Simulation summary

With SCAN0, we obtain for AgLiK2Se2 [No. 115] (remark: doubtful: it includes the strain energy of another functional's geometry) a mixing energy relative to KAgSe and KLiSe in the P4/nmm structure of -1.875 meV atom⁻¹.